[SevenNet-0 (machine-learned potential)] tetragonal Ba3BeN2O (space group P4/mmm): volume = 21.4 Å³ per atom
[r2SCAN+rVV10] Mn4Rh4BiSb3 (space group P-43m): volume = 19.1 Å³ per atom
[r²SCAN] tetragonal Re-Sn compound ReSn4 (space group I4/mmm): volume = 25.0 Å³ per atom
[SevenNet-l3i5 (machine-learned potential)] tetragonal molybdenum palladium nickel germanide (MoPdNi2Ge2) (space group P4mm), -1% uniaxial strain along [001]: volume = 13.8 Å³ per atom
[PET-MAD-S 1.6 (machine-learned potential)] trigonal ordered Ga0.25Al0.75P (space group P3m1): volume = 20.5 Å³ per atom
[PBEsol] Ba3Sc4O9 (space group R-3m): volume = 14.1 Å³ per atom
[B1WC] LiVCoAl (space group F-43m): volume = 11.4 Å³ per atom
[PET-OMat-S (machine-learned potential)] Zr2FePd (space group P4/mmm) (remark: doubtful: it relaxed to a cell whose proportions differ from the given one's by over 8%): volume = 17.3 Å³ per atom
[r2SCAN+rVV10] FeSi-type PdAl: volume = 14.3 Å³ per atom
[MACE-MPA-0+D3(BJ) (machine-learned potential)] orthorhombic ordered In0.5Al0.5P0.5As0.5 (space group Pmm2), -3.6% biaxial strain in the (010) plane: volume = 23.1 Å³ per atom
[LDA+U] trigonal lanthanum yttrium copper oxide (LaYCu2O4) (space group P-3m1): volume = 16.1 Å³ per atom
[PET-OMat-S (machine-learned potential)] trigonal strontium lead copper arsenide (SrPbCu2As2) (space group P-3m1): volume = 22.3 Å³ per atom